formula  space group  case  method  result
ScVPt2  Amm2  on the lattice of ScTaPt2  DFT-PBEsol  net spin moment 0.21 μB/atom
ReTe$_{4}$W  -  2D sheet  DFT-r2SCAN  density of states within about 0.2 eV of the Fermi energy 0.300 states/eV per atom
rhombohedral CdHgSSe  R3m  uniaxial [0001] strain of +2.4%  LAK  E(ε) − E(0) 3.305 meV per atom; axial stress under uniaxial loading (tensile positive) 1.586 GPa
Sr2SnTiO6  P4/mmm  -  MACE-MPA-0 (machine-learned potential)  heat of formation -2.81 eV atom⁻¹